Computed values

SnMgCuAgTe4 (#82), +2% uniaxial strain along [001], other dimensions held by DFT (r2SCAN) -> calculated smallest direct gap 0.283 eV
In2Al2PBi3 (P3m1) by hybrid DFT (HSE06) -> formation energy -0.08 eV per atom
Sc3SiC (Pm-3m) by DFT (LDA) -> density of states within about 0.4 eV of the Fermi level 0.442 states/eV per atom
ZnCo2Ba2 (#166) by DFT (r2SCAN) -> density 5.227 g/cm³, mean distance to the nearest neighbour 2.625 Å, lattice constant a 4.240 Å, lattice constant c 28.03 Å, mean distance from the Co site to its 7 nearest neighbours 2.525 Å
Pd2ScMg2 (#12) by HSE03 -> density of states within about 0.2 eV of the Fermi level 0.378 states/eV per atom
InGa2P2As (Cm), on the lattice of InGa2P2Sb by DFT-PBEsol -> calculated smallest direct gap 0.322 eV
VTi3C4 (I4/mmm) by DFT-PBEsol -> density of states within about 0.2 eV of the Fermi level 0.315 states/eV per atom, shear modulus (Hill average) 203.6 GPa, Young's modulus (Hill average) 492.6 GPa, elastic constant C11 591.4 GPa, elastic constant C12 126.9 GPa, elastic constant C13 128.4 GPa
Cu5Ru (#65) by DFT-PBEsol -> density of states within about 0.2 eV of the Fermi level 0.832 states/eV per atom, shear modulus (Hill average) 56.07 GPa, Young's modulus (Hill average) 153.1 GPa, Poisson's ratio (Hill average) 0.366, longitudinal speed of sound in a polycrystal 5.185 km/s, transverse speed of sound in a polycrystal 2.386 km/s
PdNi2Sc9 (#71) by PET-OMat-S (machine-learned potential) -> volume 20.5 Å³ per atom
Bi2HgInAs2 (#6) by HSE12 -> density of states within about 0.2 eV of the Fermi level 0.352 states/eV per atom
Bi2CaSrO6 (#146), -0.75% biaxial strain in the (10-10) plane by DFT (r2SCAN) -> calculated band gap 2.48 eV
Bi3Cs3Te2SSe3 (#8) by PET-OMat-S (machine-learned potential) -> lowest optical phonon at the zone centre (negative if imaginary) 30.78 cm⁻¹
Cu2CaSiSe4 (#121) by SevenNet-0 (machine-learned potential) (remark: doubtful: it relaxed to a cell whose proportions differ from the given one's by over 8%) -> elastic constant C11 90.63 GPa, elastic constant C12 56.94 GPa, elastic constant C13 44.17 GPa, elastic constant C33 38.76 GPa, elastic constant C44 15.40 GPa
AlB2-type zirconium boride (#191), +4.5% shear strain between [0001] and [1-100] by DFT (r2SCAN) -> lowest optical phonon at the zone centre (negative if imaginary) 416.7 cm⁻¹, electron-phonon coupling constant λ 0.128, electrons' mean free path at 300 K 45.59 nm
GaAlSc6Si4 (#12) by PET-OMat-S (machine-learned potential) -> bulk modulus 91 GPa
stannite Zn2CuInS4 (I-42m) by DFT (r2SCAN) (remark: doubtful) -> mean electronic relative permittivity 6.574, long-wavelength refractive index (mean over directions) 2.564
Cd3HgZn2Te6 (Cm) by Stillinger-Weber (force field) (remark: without LO-TO splitting) -> highest zone-center phonon 262 cm⁻¹
In3AlP3Sb (Pmm2), +3% biaxial strain in the (100) plane by DFT (r2SCAN) -> lowest optical phonon at the zone centre (negative if imaginary) 63.57 cm⁻¹
Ag2Rb2SeTe (#187), -2% biaxial strain in the (10-10) plane by DFT-PBEsol -> energy relative to the unstrained cell 3.928 meV/atom, mean in-plane stress, positive in tension -1.050 GPa
Cd4AuZr (#191), on the lattice of ZrAuZn4 by DFT (r2SCAN) -> density of states within about 0.2 eV of the Fermi level 0.376 states/eV per atom
AuO2F6 (P-1), at 4 GPa by r2SCAN+D3(BJ)-ATM -> largest spin moment on one atom 0.332 μB
Te2O3F2 (#2) by PET-MAD-S 1.6+D3(BJ) (machine-learned potential) -> lowest optical phonon at the zone centre (negative if imaginary) 76.99 cm⁻¹
NiFeTiSi2 (#119) by hybrid DFT (HSE06) -> formation energy -0.33 eV per atom
Sn2Nb2O7 (C2/m) by DFT (r2SCAN) -> volume 14.3 Å³ per atom
C15b SnCu4Mg, -2% biaxial strain in the (001) plane by DFT-PBEsol (remark: without LO-TO splitting) -> highest zone-center phonon 334 cm⁻¹
SnMgNa2Se4 (#82) by MACE-MPA-0 (machine-learned potential) (remark: doubtful: it relaxed to a cell whose proportions differ from the given one's by over 8%) -> lowest optical phonon at the zone centre (negative if imaginary) 49.38 cm⁻¹
InLa2Ge (#225) by DFT (r2SCAN) -> volume 28.8 Å³ per atom
Ca5B3O9F (#8), +1.5% uniaxial strain along [010], other dimensions held by MACE-MPA-0 (machine-learned potential) -> energy relative to the unstrained cell 1.273 meV/atom, uniaxial stress, positive in tension 2.066 GPa
CuAu2SbS4 (#121) by PET-OMAD-S (machine-learned potential) -> bulk modulus 75 GPa
Ca2GeAl (Cmcm) by DFT-PBEsol -> lowest optical phonon at the zone centre (negative if imaginary) 107.7 cm⁻¹, electron-phonon coupling constant λ 0.537, electrons' mean free path at 300 K 4.604 nm
AgScLa2 (#99) by PET-OMat-S (machine-learned potential) -> lowest optical phonon at the zone centre (negative if imaginary) 65.03 cm⁻¹
Sr4Pd4Sb3As (Imm2) by PET-OMAD-S (machine-learned potential) -> shear modulus (Hill average) 20.48 GPa, Young's modulus (Hill average) 55.06 GPa, highest zone-centre vibration of the computed cell 220.3 cm⁻¹, energy of mixing from SrPdSb and SrPdAs in the P63/mmc structure 7.379 meV/atom, Poisson's ratio (Hill average) 0.344, longitudinal speed of sound in a polycrystal 3.629 km/s